Computed values

According to MS2, CsK2InCl6 (R-3) (remark: doubtful: it includes the strain energy of another functional's geometry) has a ΔH_mix relative to K3InCl6 (R-3) and Cs3InCl6 (R-3) of 13.12 meV/atom.